formula, space group, system, method, remark, smallest-magnitude principal value of the ¹⁴N hyperfine tensor [MHz], ¹⁴N principal hyperfine coupling constant (middle by magnitude) [MHz], A(¹⁴N) principal value (largest in magnitude) [MHz], core-polarization contribution to the ¹⁴N isotropic hyperfine coupling constant [MHz]
wurtzite gallium mononitride, -, "Mn–Li defect pair (Mn_Ga–Li_i), charge +1, spin 2, about C1 symmetry, nucleus: N with 1 Li at 1.93 Å, 3 Ga at 1.95 to 1.99 Å and 1 Mn at 2.13 Å, 2.13 Å from the atom with the most spin", DFT-HSE06, -, 4.27, 4.82, 6.49, -0.44
diamond-cubic Ge, Fd-3m, "N on Ge's site next to a vacancy of Ge, at the measured lattice, charge -2, spin 1/2, about Cs symmetry, nucleus: N with 3 Ge at 1.94 to 1.95 Å, part of the defect, 4.18 Å from the atom with the most spin", DFT-HSE06, probably depends on the cell's size; sensitive to the k-mesh, 0.00, -0.08, 0.47, -0.18
hafnon (hafnium(IV) silicate), -, "N–N defect pair (N_O–N_O), charge -1, spin 1/2, about C1 symmetry, nucleus: N with 1 Si at 1.70 Å and 2 Hf at 2.14 to 2.24 Å, part of the defect and with the most spin", DFT-HSE06, this charge is never the stable one, -12.1, -13.3, 91.7, -34.7
zincblende gallium monophosphide, -, "N–vacancy defect pair (N_P–v_P), charge 0, spin 1/2, about C1 symmetry, nucleus: N with 4 Ga at 2.03 to 2.06 Å, part of the defect, 2.06 Å from the atom with the most spin", DFT-HSE06, this charge is never the stable one, 34.2, 34.4, 43.7, -2.65